Computed values

* anatase-type ZrO2 (#141): r2SCAN crystallographic density Dx 4.75 g/cc, ΔE vs. competing phases 48 meV atom⁻¹, cohesion energy 7.47 eV/atom [experiment: ZrO2 (monoclinic, P21/c): density 5.89 g/cm³ (298 K), cohesive energy 7.562 eV per atom (0 K)]
* SrBi3 (#221): r2SCAN crystallographic density Dx 9.20 g/cc, ΔE vs. competing phases 55 meV atom⁻¹, cohesion energy 2.64 eV/atom, density of states at the Fermi level 0.44 per eV per atom